Relaxed structures from a DFT study of the gas-phase protolysis SiH(CH3)3 + CH3CH2OH → SiH(CH3)2(OCH2CH3) + CH4

They can include metastable forms and fragments. Learned potentials proposed many of the starting structures.

A free molecule (4 C, 12 H, 1 O and 1 Si atoms, singlet), relaxed in ωB97X-D3(BJ):
18
pbc="F F F"
C -2.644 -0.091 -1.271
H -3.188 -0.832 -1.88
H -3.264 0.169 -0.399
H -2.5 0.819 -1.874
C -1.304 -0.648 -0.824
H -1.454 -1.567 -0.225
H -0.696 -0.929 -1.704
O -0.617 0.327 -0.054
Si 0.738 -0.054 0.814
H 0.4 -1.165 1.756
C 1.22 1.478 1.75
H 0.401 1.811 2.406
H 1.457 2.298 1.055
H 2.107 1.291 2.376
C 2.115 -0.635 -0.307
H 1.825 -1.535 -0.872
H 3.011 -0.886 0.283
H 2.39 0.15 -1.03
